DFT results

Ge2MgO7Zr (No. 5)
functional: HSE06
unit cell dimension a: 6.621 Å
lattice parameter b: 8.643 Å
cell length c: 4.955 Å

KNaWO2F4 (P4/nmm)
functional: PBEsol
unit cell dimension a: 6.014 Å
cell length c: 8.306 Å

ScTiCu4Al2 (I41/amd), (110) surface, 10.7 Å film
functional: SG4
remark: doubtful: it includes the strain energy of another functional's geometry
specific surface energy: 1.93 J/m²

Rh2ScTe2Y (No. 115)
functional: HSEsol
remark: doubtful: it includes the strain energy of another functional's geometry
ΔE_mix vs. F-43m ScRhTe and F-43m YRhTe: 11.55 meV/atom

CsKRb2Ca4As4 (I4mm)
functional: PBEsol
direction-averaged optical dielectric constant: 6.080
strong-absorption edge at α = 10 × 10⁴ cm⁻¹: 2.148 eV
optical reflectivity at a wavelength of 589 nm: 30.57 %
n at 589 nm: 3.415
589 nm extinction coefficient: 0.425
n at 193 nm: 1.121

Ag2CuSn (P4/mmm), neutral Cu vacancy, 32-atom cell
functional: TM
density of states within about 0.4 eV of the Fermi energy: 0.315 states/eV per atom

Ti3Ta (Imm2), (100) surface, 8.4 Å film
functional: r2SCAN+D3(BJ)-ATM+SOC
calculated Eg: 0.00 eV
measured: bulk Ti3Ta (phase not stated): band gap = 0 eV (a metal, no gap)

cadmium cyanamide (No. 166), (10-10) facet, 5.1 Å thick film
functional: LDA
WF: 5.11 eV

BRh4Sc2Zn2 (No. 139)
functional: HSE06
average volume per atom: 14.2 A^3/atom

tin dioxide (No. 164), two-dimensional crystal, N = 3 layers
functional: optB88-vdW
conduction band minimum below the vacuum level: 6.63 eV
measured: SnO2 (P42/mnm): electron affinity = 4.9 eV

ScSe (P-6m2), (11-20) surface, 9.0 Å film
functional: HSE06
density of states within about 0.2 eV of the Fermi energy: 0.290 states/eV per atom

AgRh3Sb4Sr2 (No. 115), neutral Rh vacancy (4-fold site), 30-atom supercell, elemental reference states
functional: HSE06
remark: doubtful: it includes the strain energy of another functional's geometry
E_form: 0.60 eV